First-principles data

Q: What does r2SCAN give for the (11-20) surface of MgZnO2 in R3m (6.4 Å film) (remark: doubtful: it includes the strain energy of another functional's geometry)?
A: The E_surf is 1.38 J/m^2.